According to r2SCAN+U fit to orders, VO (vanadium(II) oxide) (space group Cmcm, no. 63) (transition: Néel) has a Curie-Weiss temperature from energy mapping of -2462 K, a magnon band width W_mag (fit to spin configurations) of 315 meV and a magnon velocity from energy mapping of 79.9 km s⁻¹. According to HSEsol, K2PtCl5 (space group P4/mmm) has a volume of 28.7 Å³ per atom. According to r2SCAN, SrFeO(BO3) (space group P-6) has a net spin moment of 0.00 μB/atom. At the the RPA on the volume (on PBEsol's orbitals) level, cubic magnesium fluorozirconate shows a RPA atomic volume of 15.91 Å³ per atom. According to r2SCAN, A-site-ordered perovskite Cr4Cu3YO12 has a calculated density of 5.94 g/cc, an energy above the convex hull of competing phases of -12 meV/atom and a cohesive energy per atom of 5.22 eV per atom. According to HSE06, Zr3Y4O12 (space group P-1, no. 2) has a net spin moment of 0.00 μB/atom. According to r2SCAN, OsFe (space group Pm-3m, no. 221) has a maximum local magnetic moment of 2.84 μ_B, a μ0M of 0.00 T, a modulus of the electron spin polarization P(EF) of 0.0 % and a FM stabilisation energy against the most favourable competing order of -125 meV per magnetic atom. At the r2SCAN+rVV10 level, KAuI2 (potassium diiodoaurate(I)) (space group I-42m, no. 121) shows a net spin moment of 0.00 μB/atom. At the r2SCAN+rVV10 level, Ba3Sb2Te6 (space group P-1, no. 2) shows a volume of 40.4 Å³ per atom. According to r2SCAN+U, titanite-type MnSi2O5 has an enthalpy of formation of -2.79 eV per atom. At the PBE0 level, KF·2H2O (space group Pmc21, no. 26) shows a PBE0 band gap of 8.05 eV. According to r2SCAN, Al3Ba2Si (space group Pmm2, no. 25) has a net spin moment of 0.00 μB/atom. At the PBE level, AgKS (space group Pnma, no. 62) shows a volume of 33.2 Å³ per atom. At the PBE level, In2BeO4 (space group Fd-3m, no. 227) shows a bulk modulus K of 147 GPa. At the r2SCAN level, Sn2PdBa5 (space group Fmmm, no. 69) shows a computed E_gap of 0.00 eV. At the evGW0 from r2SCAN level, KRb2CsCl4 (space group I4/mmm, no. 139) shows a minimum direct band gap (evGW0) of 8.49 eV. According to r2SCAN+U+rVV10, MnK2I6 (space group P21/c, no. 14) has a volume of 37.5 Å³ per atom. According to r2SCAN, R-phase nickel titanium (space group P-3, no. 147) has a calculated density of 6.64 g/cc and a N(EF) of 0.75 per eV per atom. Experimentally, TiNi (austenite, Pm-3m) has a density of 6.45 g/cm³ (typical value for wire). At the r2SCAN level, FeTa3H8 (space group Pm-3m, no. 221) shows a net spin moment of 0.14 μB/atom. According to r2SCAN+rVV10, Pb2Tl2Se3 (space group R-3m, no. 166) (without spin polarization) has a computed E_gap of 0.41 eV. At the r2SCAN level, Sn6PtLa2 (space group Cmmm, no. 65) shows a volume of 27.5 Å³ per atom. According to r2SCAN+rVV10, Hf2S (dihafnium sulfide) (space group P63/mmc, no. 194) (without spin polarization) has a computed E_gap of 0.00 eV. According to r2SCAN+rVV10, MgPbP2S6 (space group R3, no. 146) has a calculated density of 3.51 g/cc, an energy above the convex hull of competing phases of 55 meV/atom and a cohesive energy per atom of 3.73 eV per atom. At the r2SCAN+rVV10 level, ordered Sn0.5Ge0.5F4 (space group Amm2, no. 38) shows an enthalpy of formation of -2.59 eV per atom.